First-principles data

transition-state theory on rev-vdW-DF2//r2SCAN+rVV10 run on SiO2(101) (α-cristobalite, 4.9 Cl/nm²), etch step (*O)3SiCl + HF(g) → (*O)3SiF + HCl(g) (HF replacing Cl), lateral cell size: 1.63 nm² (remark: r2SCAN+rVV10 missed its lab check on barriers) finished: log10(r/s⁻¹) for barrier crossing per vacant site from the gas at 1 Torr and 25 °C = -14.4, log10(r/s⁻¹) for barrier crossing per vacant site from the gas at 1 Torr and 250 °C = -7.1, log10(r/s⁻¹) for barrier crossing per vacant site from the gas at 1 Torr and 600 °C = -3.2, log₁₀ of the surface reaction rate constant k (s⁻¹) from the adsorbed state at 25 °C = -8.4, log₁₀ of the surface reaction rate constant k (s⁻¹) from the adsorbed state at 250 °C = 0.0
transition-state theory on r2SCAN+rVV10 run on clean Si(001)-2×1, strained by −1.5% in its plane, reaction SiHCl3(g) → SiHCl2* + Cl* (dissociative adsorption; the two halves go to the two atoms of one dimer) at whichever two nearby dimer atoms give the lowest path (bare Si and bare Si), 2.29 nm² cell (remark: this method missed its lab check on barriers) finished: log10(rate/s⁻¹) per free site from the gas at 1 Torr, 400 °C = 2.2, log10(rate/s⁻¹) per free site from the gas at 1 Torr, 600 °C = 2.0, log10(rate/s⁻¹) per free site from the gas at 1 Torr, 800 °C = 2.0, log10(rate/s⁻¹) per free site from the gas at 1 Torr, 1000 °C = 1.9, log10 k (s⁻¹) for barrier crossing from the adsorbed state, 400 °C = 10.6, log10 k (s⁻¹) for barrier crossing from the adsorbed state, 600 °C = 10.8